Calculated properties

CoIr$_{3}$ [I4/mmm] / HSE06 hybrid DFT / magnetic moment per atom 0.7 μ_B/atom
Ir$_{8}$Fe [I4/mmm], under biaxial strain of +3% in the (001) plane / HSE06 hybrid DFT / magnetic moment per atom 0.1 μ_B/atom
Fe4Co3NiB4 [Amm2] / vdW-DF-cx / magnetic moment per atom 0.8 μ_B/atom
CrZr2NbN4 [I-4m2] / DFT (PBEsol) / magnetic moment per atom 0.4 μ_B/atom
Cu2Mn2TeO6 [C2/m] / SOGGA (remark: not the ground state) / magnetic moment per atom 0.7 μ_B/atom
CsGdSeS [P2/m] / DFT-LDA / magnetic moment per atom 1.8 μ_B/atom
Bi$_{3}$CrSe$_{6}$S$_{2}$ [C2/m] / HSE06 hybrid DFT / magnetic moment per atom 0.2 μ_B/atom
Co$_{2}$CrGe [P4/mmm], under 6 GPa / PBEsol+SOC / magnetic moment per atom 1.0 μ_B/atom
Ru$_{2}$CuAg$_{3}$ [Amm2], under biaxial strain of +1.5% in the (001) plane / mBEEF / magnetic moment per atom 0.6 μ_B/atom
CrLiSe$_{2}$ [R$\bar{3}$m] / r2SCAN meta-GGA / magnetic moment per atom 0.8 μ_B/atom
PtCo [P$\bar{3}$m1] / DFT-LDA / magnetic moment per atom 1.0 μ_B/atom [experimental value: PtCo (L1_0, P4/mmm): saturation moment per atom 0.95 μB (sample only partially ordered, neutron diffraction)]
TmCsS$_{2}$ [R$\bar{3}$m], under biaxial strain of +2% in the (0001) plane / DFT (PBEsol) / magnetic moment per atom 0.5 μ_B/atom
FeKO$_{3}$ [Pm$\bar{3}$m], spin spiral with a rotation angle of 120° / r2SCAN meta-GGA / magnetic moment per atom 0.0 μ_B/atom
hcp Ni [P63/mmc], +1.5% uniaxial strain along [0001] / WC / magnetic moment per atom 0.6 μ_B/atom [experimental value: unstrained Ni (Fm-3m): saturation moment per atom 0.6 μB (bulk)]
FeMnCsO$_{6}$ [P$\bar{3}$1m], fixed CsMnOsO$_{6}$ cell / r2SCAN meta-GGA (remark: doubtful) / magnetic moment per atom 0.4 μ_B/atom
D03-ordered AlFe$_{3}$ / HISS (remark: doubtful: the cells may be in different spin or electronic states, so their differences needn't come from the stated change) / magnetic moment per atom 2.2 μ_B/atom [experimental value: saturation moment per atom 1.3 μB]